Σ5(210) grain boundary in copper with one carbon atom in interstitial position 1, another replacing the host atom at the large-volume site, and the host atom at the small-volume site removed by PET-MAD (a learned potential) → E_seg per defect -1.09 eV, grain boundary energy per unit area -1.35 J m⁻², excess volume per unit grain boundary area 1.65 Å
oxygen on Pt_ML/Ru(0001) exposed to 10 L O2 at 450 K by kinetic Monte Carlo on BEEF-vdW (VASP) → oxygen coverage θ_O 0.00 ML
insertion reaction of SiHF with the H3Si-Cl bond by MP2 (PySCF, basis: jun-cc-pV(Q+d)Z) → E_bind of the complex 20.76 kJ/mol, energy barrier of the insertion reaction 8.25 kJ/mol
oxygen on Ni(111) at +4% strain by the mean of r²SCAN and BEEF-vdW → adsorption energy of atomic oxygen at 1/4 monolayer coverage -2.55 eV, work function shift at 1/4 ML coverage 0.84 eV, energy to exchange the top two layers with adsorbed oxygen 0.00 eV/atom
O* on the Ru(0001)-supported V monolayer by HSE06 (VASP) → adsorption energy of atomic oxygen at 1/4 monolayer coverage -6.88 eV
Ru(11-21) GB with S_Ru at the expanded site by LDA (SIESTA, unrelaxed, minimal basis) → specific resistance AR 0.4129 fΩ m²
(11-22) ruthenium grain boundary by r²SCAN (our DFT code, relaxing) → grain boundary energy per unit area 0.792 J m⁻², excess volume per unit grain boundary area 0.131 Å, specific resistance AR 0.3886 fΩ m²
Pb hopping along O-Si⁴⁺-S(for O) at a Si(110)/SiO2 interface, model A (around 8: Si-O-Si 129° and 153°) at -0.1% strain by PET-MAD (a learned potential) → formation energy referenced to the atom in crystalline Si 2.58 eV, energy difference for the hop (final minus initial) 0.187 eV
oxygen on Mo(110) at -4% strain by r²SCAN (VASP, four layers) → adsorption energy of atomic oxygen at 1/4 monolayer coverage -4.30 eV, adsorption energy of oxygen on increasing the coverage from 1/4 to 1/2 ML -3.90 eV, E_ads(O) from 1/2 to 1 ML -3.31 eV, work function shift at 1/4 ML coverage 0.018 eV, O–surface stretching frequency at 1/4 ML 538 cm⁻¹
Be migration along O-Si⁴⁺-O at the Si(110)/SiO2 interface (model B, around site 23, Si-O-Si angles 139° and 128°) by PET-MAD (a learned potential) → energy difference for the hop (final minus initial) -0.703 eV, migration barrier E_m 0.623 eV
phosphorus impurity occupying silicon site 1 in plane 5, surrounded by 4 Si, at an amorphous Ti0.33Si0.67 contact on silicon (sample 1) by a tunnelling model on r²SCAN (VASP, relaxed, force limit: 0.01) → decimal logarithm of the specific contact resistivity in ohm cm² -9.55
oxygen on Tc(0001) by r²SCAN (VASP, four layers) → adsorption energy of atomic oxygen at 1/4 monolayer coverage -3.76 eV, adsorption energy of oxygen on increasing the coverage from 1/4 to 1/2 ML -3.53 eV, work function shift at 1/4 ML coverage 0.29 eV, O–surface stretching frequency at 1/4 ML 519 cm⁻¹
P_Si at the a-Ti0.33(Si,Ge)0.67/Si0.5Ge0.5 contact (sample 2, plane 1, site 2, neighbors: 1 Ti, 2 Ge, 2 Si) by PET-MAD (a learned potential, unrelaxed) → segregation energy relative to the bulk -0.37 eV
As_Ge defect with 5 Ti, 1 Ge and 3 Si neighbours in amorphous Ti0.50(Si,Ge)0.50 at its contact with the Si0.5Ge0.5 substrate (site 17, wide sample 3) by r²SCAN (VASP, unrelaxed) → segregation energy relative to the bulk -1.17 eV, electron barrier height shift -0.00306 eV
Al replacing Si in the amorphous Ti0.50(Si,Ge)0.50 contact film on Si0.5Ge0.5 (site 11, 7 Ti and 3 Si neighbors, wide sample 3) by a tunnelling model on r²SCAN (our DFT code, on VASP's structure) → decimal logarithm of the specific contact resistivity in ohm cm² -9.06
O migration along the Ge–Si²⁺–CH2 pathway at the Si(111)/SiO2 interface, with Ge on the Si⁰ site and CH2 on the O site (model C, entry 45, Si–Si bond length 2.42 Å, Si–O–Si angle 139°) by PET-MAD (a learned potential) → energy difference for the hop (final minus initial) 1.33 eV, migration barrier E_m 3.88 eV